DFT results

CdS1−xTex (x = 0.4375)/Hg0.5625Cd0.4375S0.75Te0.25 (substrate: GaSb(001)) was studied in HSE06 + SOC, where its CBO (Hg0.5625Cd0.4375S0.75Te0.25 − CdS0.5625Te0.4375) equals -0.710 eV, its VBO (CdS0.5625Te0.4375 − Hg0.5625Cd0.4375S0.75Te0.25) equals -0.0154 eV, its theoretical Eg(CdS0.5625Te0.4375) equals 1.31 eV and its theoretical Eg(Hg0.5625Cd0.4375S0.75Te0.25) equals 0.583 eV.